Simulation summary

hybrid DFT (HSE06) gives Bi3 O12 Ra2 Sb1 (C2, #5) (remark: doubtful: it includes the strain energy of another functional's geometry) a mixing energy relative to RaBi2O6 and RaSb2O6 in the P-31m structure of 2.184 meV/atom.